{"formula": "corundum (Al2O3)", "case": "substitutional Sc impurity at the Al site, charge +1, spin 1/2, about C1 symmetry, nucleus: Al with 6 O at 1.82 to 2.01 Å, 2.01 Å from the atom with the most spin", "xc": "PBEsol on HSE06 geometries", "quadrupole coupling constant CQ(²⁷Al) [MHz]": 3.56, "atomic spin population (Voronoi partitioning) [electrons]": -0.003}
{"formula": "AlN", "case": "complex of a substitutional Y impurity at the Al site and a substitutional O impurity at the N site, charge 0, spin 1/2, about C1 symmetry, nucleus: Al with 4 N at 1.86 to 1.90 Å, 3.09 Å from the atom with the most spin", "xc": "HSE06", "remark": "this charge is never the stable one; the sign means little, as η is near 1", "quadrupole coupling constant CQ(²⁷Al) [MHz]": 2.21, "nuclear quadrupole coupling asymmetry η": 0.97}